DFT results

formula & case & theory & remark & result \\
\hline
F-terminated m-ZrO$_2$(-111) (18.0 F nm⁻²) & ligand transfer F* + NbCl5 → Cl* + NbFCl4, which hands Cl to a top Zr atom (originally bonded to 5 F and 3 O), 1.33 nm² cell & r2SCAN+rVV10 & this method missed its lab check on barriers; a higher saddle may lie on the way; other bonds change too; the product has a lower form; the starting site has a lower form; the surface is metastable, as it has a lower form & max_(i<j) (E$_j$ − E$_i$) along the reaction path, including desorption 1.77 eV \\
nitrogen diffusion toward the stepped Ir(211) surface from below & the most weakly bound atom of an adsorbed layer of 5.5 N atoms/nm² (4 per cell), with the others left on the surface, from its most stable site 2.15 to 4.3 Å deep to that up to 2.15 Å deep & RPBE on rescaled rev-vdW-DF2 geometries & not checked against measurements & overall barrier height excluding zero-point energy 1.57 eV \\
α-cristobalite SiO$_2$ (101) slab, NH$_2$ coverage 4.9 nm⁻² & etch step (*O)3SiF + HF(g) + NH3(g) → (*O)2SiF2 + *OH + NH3(g) (HF breaking the Si-O back bond, with NH3 as the proton's relay), 1.63 nm² cell & rev-vdW-DF2//r2SCAN+rVV10 & r2SCAN+rVV10 missed its lab check on barriers; a better way to the gas may need less; the surface is metastable, as it has a lower form & ΔE$_{overall}$ (maximum of later-state minus earlier-state energy, incl. desorption) 1.29 eV \\
Si(111) with one H on each top Si atom & etch step (*Si)SiF3 + F(g) → *Si• + SiF4(g) (F• breaking the last Si-Si back bond), 1.15 nm² cell & r2SCAN+rVV10 & this method missed its lab check on barriers; its electronic state is in doubt; no saddle was found; semilocal DFT tends to lower or remove radicals' barriers & max_(i<j) (E$_j$ − E$_i$) along the reaction path, including desorption 0.22 eV \\
bare GaAs(110) & etch step (*As)2(*AsF)GaF → the surface without it + GaF(g) (GaF leaving; once the site has reacted with 1 F2), 1.35 nm² cell & r2SCAN+rVV10 & not checked against measurements; a spin crossing wasn't calculated; it's only for a move to another site; the saddle may be that of another motion & ΔE$_{overall}$ (maximum of later-state minus earlier-state energy, incl. desorption) 2.60 eV \\
F penetration into Mo(100) & the most weakly bound atom of an adsorbed layer of 10.1 F atoms/nm² (8 per cell), with the others left on the surface, from its most stable site on the surface to that up to 2.15 Å deep & r2SCAN+rVV10 on rescaled rev-vdW-DF2 geometries & not checked against measurements; a lower route may have been missed; the saddle leads to a state with another adatom moved & overall barrier height excluding zero-point energy 4.42 eV \\
InF3(01-12) & ligand transfer F* + Zn(CH3)2 → CH3* + ZnF(CH3), which hands CH3 to a top In atom (originally bonded to 6 F), 1.17 nm² cell & ωB97M-V//r2SCAN+rVV10 & r2SCAN+rVV10 missed its lab check on barriers; a barrierless path may exist; a lower path may exist; the product has a lower form; the saddle may be that of another motion & max_(i<j) (E$_j$ − E$_i$) along the reaction path, including desorption 2.21 eV \\
clean Al(111) & reaction Cl* + AlMe2* → AlMe2Cl (ligand's removal by a reducing agent's fragment; following AlMe2Cl → AlMe2* + Cl*; the grafted Al is bonded to two Al of the surface), 1.10 nm² cell & RPBE//r2SCAN+rVV10 & not checked against measurements; no saddle was found & ΔE‡_overall, largest rise from any state to a subsequent one, desorption step included 0.09 eV \\
GaF$_3$(01-12) carrying one additional GaF$_3$ formula unit & ligand transfer F* + HCl → Cl* + HF, which hands Cl to the added Ga atom (originally bonded to 6 F), 2.01 nm² cell & HSE06-D3(BJ)//r2SCAN+rVV10 & r2SCAN+rVV10 missed its lab check on barriers; a barrierless path may exist; a surface atom is also pulled from its site; the product has a lower form; the saddle may be that of another motion & max_(i<j) (E$_j$ − E$_i$) along the reaction path, including desorption 1.26 eV \\
oxygen diffusion toward the stepped Ru(10-15) surface from below & the most weakly bound atom of an adsorbed layer of 14.8 O atoms/nm² (15 per cell), with the others left on the surface, from its most stable site up to 2.15 Å deep to that on the surface & RPBE on rescaled rev-vdW-DF2 geometries & not checked against measurements; the highest saddle may be that of a move along the surface & overall barrier height excluding zero-point energy 0.56 eV \\
aminated monoclinic HfO2(001), with 3.8 bridging NH2 and 3.8 bridging OH per nm² & reaction N-H* + HfCl4 → N-HfCl3* + HCl (first ligand exchange), 1.06 nm² cell & ωB97M-V//r2SCAN+rVV10 & r2SCAN+rVV10 missed its lab check on barriers; other bonds change too; the path ends above the lowest product, and the step's own rise may be far lower & ΔE‡_overall, largest rise from any state to a subsequent one, desorption step included 2.19 eV \\
O out-diffusion at the Co/Si-terminated CoSi$_2$(110) surface & the most weakly bound atom of an adsorbed layer of 9.9 O atoms/nm² (8 per cell), with the others left on the surface, from its most stable site 2.15 to 4.3 Å deep to that up to 2.15 Å deep & rev-vdW-DF2 & not checked against measurements & overall barrier height excluding zero-point energy 0.62 eV; change in the energy barrier on including zero-point energy -0.03 eV; attempt frequency at 300 °C 6.6e+12 s⁻¹ \\
NH$_2$/NH-terminated β-Si$_3$N$_4$(0001) (6.0 NH$_2$ nm⁻², 6.0 NH nm⁻²) & reaction N-H* + RuCp2 → N-Ru(C5H5)* + CpH (first ligand exchange), 1.50 nm² cell & RPBE//r2SCAN+rVV10 & r2SCAN+rVV10 missed its lab check on barriers; the path ends above the lowest product, and the step's own rise may be far lower & ΔE‡_overall, largest rise from any state to a subsequent one, desorption step included 3.53 eV \\
fluorinated w-ZnO(10-10) (11.9 F/nm²) & ligand transfer F* + ZrCl4 → Cl* + ZrFCl3, which hands Cl to a top Zn atom (originally bonded to 4 F and 1 O), 1.34 nm² cell & rev-vdW-DF2//r2SCAN+rVV10 & r2SCAN+rVV10 missed its lab check on barriers; a higher saddle may lie on the way; a more strongly bound state lies off this path; the surface is metastable, as it has a lower form & max_(i<j) (E$_j$ − E$_i$) along the reaction path, including desorption 1.11 eV \\
fluorinated α-Al$_2$O$_3$(0001) with 10.2 F/nm² & ligand transfer F* + SiCl3(CH3) → Cl* + SiFCl2(CH3), which hands Cl to a top Al atom (originally bonded to 2 O and 2 F), 1.37 nm² cell & r2SCAN+rVV10 & this method missed its lab check on barriers; a more strongly bound state lies off this path; the barrier may be largely the molecule's release from another site; the starting site has a lower form & max_(i<j) (E$_j$ − E$_i$) along the reaction path, including desorption 0.59 eV \\
Ge(110), with one H on each top Ge atom & etch step (*Ge)(*GeH)2Ge• + ClF3(g) → (*Ge)(*GeH)2GeF + ClF2(g) (the dangling bond taking F from ClF3), 1.36 nm² cell & rev-vdW-DF2//r2SCAN+rVV10 & r2SCAN+rVV10 missed its lab check on barriers; a structure isn't fully relaxed; no saddle was found; other bonds change too; semilocal DFT tends to lower or remove radicals' barriers & ΔE$_{overall}$ (maximum of later-state minus earlier-state energy, incl. desorption) 1.90 eV \\
near-surface N migration away from the bulk at Al-terminated θ-CuAl$_2$(001) & the most weakly bound atom of an adsorbed layer of 5.5 N atoms/nm² (4 per cell), with the others left on the surface, from its most stable site 2.15 to 5 Å deep to that up to 2.15 Å deep & rev-vdW-DF2 & not checked against measurements & overall barrier height excluding zero-point energy 1.05 eV; change in the energy barrier on including zero-point energy -0.02 eV; attempt frequency at 300 °C 8e+12 s⁻¹ \\
zinc-blende ZnS(110) covered with one H$_2$S per outermost Zn, of which one third are split into SH and H & reaction S-H* + SiH3(NiPr2) → S-SiH3* + HNiPr2 (first ligand exchange), 1.22 nm² cell & rev-vdW-DF2//r2SCAN+rVV10 & r2SCAN+rVV10 missed its lab check on barriers; a barrierless path may exist; a lower path may exist; the path ends above the lowest product, and the step's own rise may be far lower; the reference surface relaxed to a lower form & ΔE‡_overall, largest rise from any state to a subsequent one, desorption step included 1.12 eV \\
GaSb(110) (clean surface) & etch step *SbH2 + *SbH → *Sb + SbH3(g) (SbH3 forming from SbH2 and a neighbouring SbH; once the site has reacted with 3 HBr), 1.58 nm² cell & r2SCAN+rVV10 & not checked against measurements; a better way to the gas may need less; a higher saddle may lie on the way; includes a rearrangement after desorption; other bonds change too; the initial surface may have a lower form; the path doesn't form the gaseous product & ΔE$_{overall}$ (maximum of later-state minus earlier-state energy, incl. desorption) 1.85 eV \\
B diffusion in tetragonal WSi$_2$ from the subsurface toward the Si-terminated (112) facet & 1.2 B atoms/nm², from its most stable site 2.15 to 4.3 Å deep to that up to 2.15 Å deep & BEEF-vdW on rescaled rev-vdW-DF2 geometries & not checked against measurements; a lower route may have been missed; the saddle leads to a state with a displaced host atom & overall barrier height excluding zero-point energy 0.95 eV \\
bare rutile SnO2(110) & etch step *Sn + *OH + HBr(g) → *Sn-Br + H2O(g) (HBr turning OH into H2O; once the site has reacted with 1 HBr), 1.29 nm² cell & HSE06-D3(BJ)//r2SCAN+rVV10 & not checked against measurements; a better way to the gas may need less; no saddle was found; sensitive to the slab's thickness & ΔE$_{overall}$ (maximum of later-state minus earlier-state energy, incl. desorption) 2.06 eV \\
surface-fluorinated β-Ga$_2$O$_3$(010), 11.6 F nm⁻² & ligand transfer F* + AlCl2(CH3) → Cl* + AlFCl(CH3), which hands Cl to a top Ga atom (originally bonded to 3 F and 2 O), 1.37 nm² cell & r2SCAN+rVV10 & this method missed its lab check on barriers; a higher saddle may lie on the way; a lower path may exist; a more strongly bound state lies off this path; the surface is metastable, as it has a lower form & max_(i<j) (E$_j$ − E$_i$) along the reaction path, including desorption 2.05 eV \\
fluorine diffusion toward the stepped Rh(211) surface from below & 1.4 F atoms/nm², from its most stable site up to 2.15 Å deep to that on the surface & r2SCAN+rVV10 on rescaled rev-vdW-DF2 geometries & not checked against measurements; the slab may have a lower magnetic state; a host atom moved far off its site; the saddle leads to a state with a displaced host atom & overall barrier height excluding zero-point energy 0.01 eV \\
outward diffusion of B at the Nb(110) surface & 1.6 B atoms/nm², from its most stable site up to 2.15 Å deep to that on the surface & RPBE on rescaled rev-vdW-DF2 geometries & not checked against measurements & overall barrier height excluding zero-point energy 0.93 eV \\
bare InAs(110) & etch step (*As)2(*AsF)InF → the surface without it + InF(g) (InF leaving; once the site has reacted with 1 F2), 1.57 nm² cell & r2SCAN+rVV10 & not checked against measurements; a higher saddle may lie on the way; a spin crossing wasn't calculated; it's only for a move to another site; the saddle may be that of another motion & max_(i<j) (E$_j$ − E$_i$) along the reaction path, including desorption 2.42 eV \\
GaN(0001) with 75% of the surface Ga atoms terminated by OH and 25% by H$_2$O & etch step *Ga + *OH + HBr(g) → *Ga-Br + H2O(g) (HBr turning OH into H2O), 1.05 nm² cell & RPBE//r2SCAN+rVV10 & not checked against measurements; a better way to the gas may need less; a higher saddle may lie on the way; other bonds change too; the polar slab has an unscreened field; the saddle covers only a later part of the step; the saddle may be that of another motion; the surface is metastable, as it has a lower form & max_(i<j) (E$_j$ − E$_i$) along the reaction path, including desorption 0.67 eV \\
N in-diffusion at Si/Ti-terminated TiSi(210) & axes b < c < a, 1.0 N atoms/nm², from its most stable site up to 2.15 Å deep to that 2.15 to 4.3 Å deep & rev-vdW-DF2 & not checked against measurements & overall barrier height excluding zero-point energy 1.49 eV; change in the energy barrier on including zero-point energy -0.01 eV; attempt frequency at 300 °C 6.5e+12 s⁻¹ \\
S out-diffusion at the Ti(0001) surface & 1.9 S atoms/nm², from its most stable site up to 2.15 Å deep to that on the surface & RPBE on rescaled rev-vdW-DF2 geometries & not checked against measurements; magnetic, but relaxed without spin; a whole plane shifted sideways, so it may depend on the slab's size & overall barrier height excluding zero-point energy 0.18 eV \\
α-AlF$_3$(01-12) carrying one AlF$_3$ adspecies & ligand transfer F* + Si(CH3)3(NMe2) → NMe2* + SiF(CH3)3, which hands NMe2 to the added Al atom (originally bonded to 5 F), 1.92 nm² cell & r2SCAN+rVV10 & this method missed its lab check on barriers; the product has a lower form & max_(i<j) (E$_j$ − E$_i$) along the reaction path, including desorption 2.43 eV \\